DFT results

r2SCAN+rVV10//rev-vdW-DF2 predicts that CH₂C(C)CHC* dissociation into CH₂CCHC* and C* on Ru(0001) with 9.8 preadsorbed O atoms per nm² (A = 1.02 nm²) (remark: the same calculation in rev-vdW-DF2 missed its lab check on clean surfaces' barriers; the barrier may be too high, as the path starts above the reactants' lowest state) has an energy of the transition state less that on the clean surface, both relative to the gas of 2.53 eV.